compound  case  functional  result
monoclinic P21/c phase of ZrO2 with 6.25% uncompensated vacancies on the O sublattice  supercell of Zr32O60, σij = 0 for all components  r²SCAN+rVV10  mean Bader charge of Zr 2.53 e; mean Bader charge of O -1.35 e
antipolar orthorhombic (Pbca) HfO2 with Zr on 50% of the cation sites, with the dopants filling adjacent cation planes in turn, normal to the polar phase's a axis  supercell of Hf16Zr16O64, σij = 0 for all components  r²SCAN+rVV10  mean Bader charge of Zr 2.69 e; mean Bader charge of Hf 2.73 e; mean Bader charge of O -1.36 e